Simulation summary

At the PBE+rVV10L level, the neutral point defect O_i in WC-type NbN (36-site supercell) shows a N(E) within ~0.4 eV of EF of 0.105 states/eV per atom. At the PBE+D3(BJ) level, the point defect Sb_Pt (next to 2 Se and 4 Te) in Pt5SSe5Te4 [Cm, #8] (x_Sb = 20%) shows a N(E) within ~0.4 eV of EF of 0.349 states/eV per atom. At the r²SCAN level, the point defect B_C (next to 1 Nb and 3 Si) in NbSi2C3 [P3m1, #156] (1 out of 12) shows a N(E) within ~0.4 eV of EF of 0.306 states/eV per atom. According to GGA-PBE, Nb2CN [Imm2, #44] has a N(E) within ~0.4 eV of EF of 0.502 states/eV per atom. According to r²SCAN, the point defect As_Sn in SnGe5 [C2/m, #12] (x_As = 16.7%) has a N(E) within ~0.4 eV of EF of 0.112 states/eV per atom. According to GGA-PBEsol, the point defect La_Y in YB6 [Pm-3m, #221] (1 out of 4) has a N(E) within ~0.4 eV of EF of 0.121 states/eV per atom. At the GGA-PBEsol level, Ti3CN2 [P-3m1] shows a N(E) within ~0.4 eV of EF of 0.344 states/eV per atom. At the r2SCAN+rVV10 level, the neutral point defect V_Sn in SnReS4 [P-6m2, #187] (24-site supercell) shows a N(E) within ~0.4 eV of EF of 0.509 states/eV per atom. At the r2SCAN+D3(BJ) level, CaMgHf2P4 [P4/mmm, #123] (remark: doubtful) shows a N(E) within ~0.4 eV of EF of 0.231 states/eV per atom. At the MS2 level, CSi3 [R3m, #160] (remark: doubtful) shows a N(E) within ~0.4 eV of EF of 0.198 states/eV per atom. At the r²SCAN level, the neutral point defect V_Zr in ZrTaIr2Si2 [Pmn21, #31] (24-site supercell) shows a N(E) within ~0.4 eV of EF of 0.514 states/eV per atom. At the r²SCAN level, the point defect Ni_Al in G-phase MnAl12 (1 out of 24) shows a N(E) within ~0.4 eV of EF of 0.375 states/eV per atom. According to r²SCAN, Ba2IrO4 [I4/mmm, #139] has a N(E) within ~0.4 eV of EF of 0.429 states/eV per atom. At the DFT-LDA level, RuNi [R-3m, #166] (biaxial ε∥ = -0.8% in (0001) ∥ {111}_cubic) shows a N(E) within ~0.4 eV of EF of 1.329 states/eV per atom. At the r²SCAN level, the neutral point defect V_Mo in NbMoS2Se2 [P-6m2, #187] (24-site supercell) shows a N(E) within ~0.4 eV of EF of 0.670 states/eV per atom. According to rSCAN, Zr3TiSi4 [Pm] has a N(E) within ~0.4 eV of EF of 0.322 states/eV per atom.